Computed values

[r²SCAN+D4] As2 C2 F12 N2 Te4 (P21/c) (remark: doubtful): hole mass (harmonic mean over directions) = 4.248 m_e